Simulation summary

Calculations on the (11-20) face of ilmenite NiTiO3 (10.0 Å slab) with DFT-HSE06 (remark: not the ground state) yield a maximum spin magnetic moment on a single atom of 1.745 μB.
Calculations on the (001) face of Zr2VN2 [No. 12] (11.0 Å slab) with DFT-PBEsol (remark: doubtful: differences from other cells or methods may come from unequal k-meshes, smearings or other settings) yield a maximum spin magnetic moment on a single atom of 0.945 μB.